1. LaLiCdAs$_2$ (P3m1), -1.5% (0001) biaxial strain: LDA hole conductivity effective mass (directional harmonic mean) 0.228 m0
2. Ba4CuAuBi2 (P4/mmm): rSCAN hole conductivity effective mass (directional harmonic mean) 0.155 m0
3. K2FeO4 (Cmcm): PBEsol (remark: doubtful) hole conductivity effective mass (directional harmonic mean) 2.283 m0
4. Ag$_2$CdSiSSe$_3$ (Cm): GAM (remark: doubtful) hole conductivity effective mass (directional harmonic mean) 0.814 m0